Calculated properties

| compound | symmetry | case | theory | result | lab value |
|---|---|---|---|---|---|
| CGeSi2 | I-42d, #122 | biaxial ε_∥ = -0.75%, (100) plane | GGA-PBEsol | energy relative to the unstrained structure 1.469 meV per atom; ⟨σ_∥⟩ (tension positive) -1.908 GPa | - |
| cubic zinc sulfide | - | - | GW (G0W0@LDA) | theoretical band-gap energy 3.44 eV | band gap 3.68 eV (zinc blende, direct, bulk) |
| Ca6ZnCoTi2O12 | R32 | - | DFT-LDA | maximum atom-resolved spin moment 2.419 Bohr magnetons | - |
| MgO2Zn | P3m1, #156 | P3m1 chemical order, 33% hetero-pairs | GGA-PBEsol | formation enthalpy -2.07 eV/atom | - |